Computed values

Task: estimate the PBEsol result for the (11-20) surface of MgTi3O6 (R-3) (10.3 Å film).
Answer: electron affinity 3.96 eV